Formula & Space group & Functional & E$_{onset}$ (α = 10 μm⁻¹) [eV] & Spectral reflectance at 589 nm [%] & n(589 nm) & Extinction coefficient κ (λ = 589 nm) & n(193 nm) & Extinction coefficient κ (λ = 193 nm) \\
\hline
Se2 Te1 Zn3 & I2$_1$2$_1$2$_1$ & LDA & 2.386 & 36.66 & 4.049 & 0.275 & 1.418 & 2.394 \\